{"formula": "InAs (F-43m) with Sn on 1.56% of the As sites (2.8×10²⁰ cm⁻³)", "case": "periodic array of neutral dopants, at the undoped r2SCAN+rVV10 lattice, no spin-orbit coupling", "xc": "LAK on r2SCAN geometries", "remark": "not checked against measurements; its carriers are neither clearly free nor bound; the valence band edge is ill-defined", "calculated mean energy of the minority-spin in-gap impurity band above the valence band maximum [eV]": 0.11, "calculated minimum energy E_min of the impurity-derived minority-spin gap states (vs. VBM) [eV]": 0.07, "calculated E_top − E_VBM of the minority-spin in-gap impurity band [eV]": 0.19, "electron filling of the in-gap impurity band (minority spin) [%]": 63, "percentage tin character of the dopant-induced in-gap band in the minority spin channel [%]": 18, "projection of the spin-down (minority) in-gap impurity band onto the atoms adjacent to Sn [%]": 15}